* MoTi2C2Si in P63mc, No. 186, neutral silicon-on-carbon antisite defect (Si_C) (next to 3 Mo and 3 Ti), relative to the pure elements, supercell of 48 atoms: r2SCAN meta-GGA formation energy E_f 3.19 eV
* Au6NiMg in P4/mmm, No. 123, neutral magnesium-on-gold antisite defect (Mg_Au) (site 1 of 2), relative to the pure elements, supercell of 32 atoms: DFT-LDA (remark: doubtful: it includes the strain energy of another functional's geometry) formation energy E_f -1.09 eV
* Al2ScN3 in P3m1, No. 156, neutral vacancy on the aluminum sublattice (V_Al) (site 1 of 4), relative to the pure elements, supercell of 48 atoms: optPBE-vdW formation energy E_f 8.75 eV
* Zn4CdSe2Te3 in Cm, No. 8, neutral vacancy on the selenium sublattice (V_Se) (next to 1 Cd and 3 Zn), relative to the pure elements, supercell of 30 atoms: r2SCAN meta-GGA formation energy E_f 3.31 eV
* Ga2MnSbO8 in Cmmm, No. 65, neutral vacancy on the gallium sublattice (V_Ga), relative to the pure elements, supercell of 24 atoms: r2SCAN+rVV10 formation energy E_f 10.58 eV
* Cd4Mg2SeTe5 in Pmm2, No. 25, neutral vacancy on the tellurium sublattice (V_Te) (site 4 of 5), relative to the pure elements, supercell of 24 atoms: HSE06 hybrid DFT (remark: doubtful: it includes the strain energy of another functional's geometry) formation energy E_f 3.09 eV
* Zn4SSe3 in I-42m, neutral Se vacancy (site 2 of 2), 32-atom cell, from the pure elements: r2SCAN meta-GGA formation energy E_f 3.76 eV
* Mo5Nb4 in P-3m1, No. 164, neutral vacancy on the molybdenum sublattice (V_Mo) (next to 1 Mo and 7 Nb), Nb-rich limit, 36-atom supercell: AM05 (remark: doubtful: it includes the strain energy of another functional's geometry) formation energy E_f 3.37 eV